Within transition-state theory on ωB97M-V//r²SCAN+rVV10, the reaction O-H* + Ru(cymene)(chd) → O-Ru(chd)(cymene·H)* (Ru(cymene)(chd) = (1,3-cyclohexadiene)(p-cymene)ruthenium) at a full inhibitor layer of (dimethylamino)trimethylsilane (bound by SiMe3(NMe2) + H* → SiC3H9* + C2H7N; 2.8 per nm²) on amorphous SiO2 with 4.1 OH per nm² (1.45 nm² cell, gas at 10 Pa) (remark: not checked against measurements; from a constrained structure, not a true saddle; includes a rearrangement of the surface; one patch of a glass that a learned potential made; the slab has a lower form; with estimated vibrations) is found to have a common logarithm of the forward reaction rate coefficient (per second, from the adsorbed state) at 250 °C of -34.4.
The reaction HfCp2Cl2 → Hf(C5H5)2Cl* + Cl* (HfCp2Cl2 = dichlorobis(cyclopentadienyl)hafnium) on Cu2O(100) with 5.6 bridging OH per nm² (a model of copper's native oxide) (1.43 nm² cell, gas at 10 Pa) was studied in transition-state theory on rev-vdW-DF2//r²SCAN+rVV10 (remark: this method missed its lab check on sticking probabilities; with estimated vibrations), where its common logarithm of the forward reaction rate coefficient (per second, from the adsorbed state) at 250 °C equals 10.4.
The reaction Ru(chd)(CO)3 → Ru(chd)(CO)2* + CO* (Ru(chd)(CO)3 = tricarbonyl(1,3-cyclohexadiene)ruthenium) at a full inhibitor layer of acetic acid (bound by AcOH → C2H3O2* + ½ H2; 7.6 per nm²), less one molecule per cell, on bare Ru(0001) (1.57 nm² cell, gas at 10 Pa) was studied in transition-state theory on optB88-vdW//r²SCAN+rVV10 (remark: not checked against measurements; from a constrained structure, not a true saddle; the inhibitors move aside, over an unknown barrier; with estimated vibrations), where its common logarithm of the forward reaction rate coefficient (per second, from the adsorbed state) at 250 °C equals -19.9.
The reaction [C2H2N3]* + MoO2Cl2 → Cl* + [C2H2N3]MoO2Cl at a full inhibitor layer of 1,2,4-triazole (bound by triazole + NH2* → C2H2N3* + NH3; 3.4 per nm²) on NH2/NH-terminated amorphous Si3N4 (4.3 NH2/nm², 4.3 NH/nm²) (1.16 nm² cell, gas at 10 Pa) was studied in transition-state theory on optB88-vdW//r²SCAN+rVV10 (remark: not checked against measurements; an unconfirmed saddle; its edge-sharing tetrahedra may be unusually reactive; one patch of a glass that a learned potential made; the slab has a lower form; with estimated vibrations), where its common logarithm of the forward reaction rate coefficient (per second, from the adsorbed state) at 400 °C equals -0.7.
The reaction SiMe2(nOct)(NMe2) → SiMe2(nOct)* + NMe2* (SiMe2(nOct)(NMe2) = (dimethylamino)dimethyl(octyl)silane) on bare Mo(110) (1.54 nm² cell, gas at 10 Pa) was studied in transition-state theory on optB88-vdW//r²SCAN+rVV10 (remark: r2SCAN+rVV10 missed its lab check on sticking probabilities; crowded by its periodic images; with estimated vibrations), where its common logarithm of the forward reaction rate coefficient (per second, from the adsorbed state) at 250 °C equals 4.3.
The reaction C3H9Si* + H2O → C3H10OSi + H* at a full inhibitor layer of (dimethylamino)trimethylsilane (bound by SiMe3(NMe2) + H* → SiC3H9* + C2H7N; 3.4 per nm²) on amorphous TiO2 with 4.1 OH per nm² (1.46 nm² cell, gas at 10 Pa) was studied in transition-state theory on optB88-vdW//r²SCAN+rVV10 (remark: r2SCAN+rVV10 missed its lab check on layers' densities and losses; one patch of a glass that a learned potential made; with estimated vibrations), where its common logarithm of the forward reaction rate coefficient (per second, from the adsorbed state) at 250 °C equals 0.0.
Within transition-state theory on optB88-vdW//r²SCAN+rVV10, the reaction [C2H2N3]* + HfCl4 → Cl* + [C2H2N3]HfCl3* at a full inhibitor layer of 1,2,4-triazole (bound by triazole → C2H2N3* + ½ H2; 5.4 per nm²) on bare (111) face of copper (1.48 nm² cell, gas at 10 Pa) (remark: not checked against measurements; from a constrained structure, not a true saddle; the top may be a constrained point on the way into the layer; with estimated vibrations) is found to have a common logarithm of the forward reaction rate coefficient (per second, from the adsorbed state) at 250 °C of 1.2.
The reaction hexyne → C6H9* + H* (by C-H scission; hexyne = 3-hexyne) on amorphous WO3 with 4.1 × 10¹⁴ OH/cm² (model of W native oxide) (1.46 nm² cell, gas at 10 Pa) was studied in transition-state theory on optB88-vdW//r²SCAN+rVV10 (remark: r2SCAN+rVV10 missed its lab check on sticking probabilities; a lower path may exist; a spin crossing wasn't calculated; its electronic state is in doubt; one patch of a glass that a learned potential made; with estimated vibrations), where its common logarithm of the forward reaction rate coefficient (per second, from the adsorbed state) at 250 °C equals -5.7.
The reaction O-H* + MoCl5 → O-MoCl4* + HCl at a full inhibitor layer of ethanol (bound by EtOH + OH* → C2H5O* + H2O; 4.7 per nm²), less one molecule per cell, on amorphous Ta2O5 with 4.7 OH per nm² (1.27 nm² cell, gas at 10 Pa) was studied in transition-state theory on HSE06-D3(BJ)//r²SCAN+rVV10 (remark: not checked against measurements; a surface atom is drawn up, over an unknown barrier; from a constrained structure, not a true saddle; one patch of a glass that a learned potential made; the slab has a lower form; the top may be a constrained point on the way into the layer; with estimated vibrations), where its common logarithm of the forward reaction rate coefficient (per second, from the adsorbed state) at 400 °C equals 5.7.
The reaction Ru(EtCp)(dmpd) → Ru(EtCp)* + dmpd* (Ru(EtCp)(dmpd) = (2,4-dimethylpentadienyl)(ethylcyclopentadienyl)ruthenium) at a full inhibitor layer of butanal (bound by butanal → C4H7O* + ½ H2; 5.6 per nm²), less one molecule per cell, on bare TiN(100) (1.78 nm² cell, gas at 10 Pa) was studied in transition-state theory on rev-vdW-DF2//r²SCAN+rVV10 (remark: not checked against measurements; from a constrained structure, not a true saddle; with estimated vibrations), where its common logarithm of the forward reaction rate coefficient (per second, from the adsorbed state) at 250 °C equals -42.7.
The reaction [S]* + HfCl4 → Cl* + [S]HfCl3* at a full inhibitor layer of benzenethiol (bound by PhSH → C6H5* + S* + ½ H2; 2.0 per nm²) on bare (110) face of tungsten (1.48 nm² cell, gas at 10 Pa) was studied in transition-state theory on rev-vdW-DF2//r²SCAN+rVV10 (remark: not checked against measurements; with estimated vibrations), where its common logarithm of the forward reaction rate coefficient (per second, from the adsorbed state) at 250 °C equals 11.0.
The reaction Hf(NMe2)4 → Hf(NMe2)3* + NMe2* (with further changes of bonds; Hf(NMe2)4 = tetrakis(dimethylamido)hafnium) on hydroxylated monoclinic HfO2(-111), with 2.3 terminal OH and 2.3 bridging OH per nm² (1.31 nm² cell, gas at 10 Pa) was studied in transition-state theory on rev-vdW-DF2//r²SCAN+rVV10 (remark: this method missed its lab check on sticking probabilities; with estimated vibrations), where its common logarithm of the forward reaction rate coefficient (per second, from the adsorbed state) at 250 °C equals 5.9.